## WC (space group P-6m2), WC-type structure, in uniaxial strain normal to (11-20), lateral lattice held
DFT (r2SCAN) results
P-wave modulus M at small strain: 737 GPa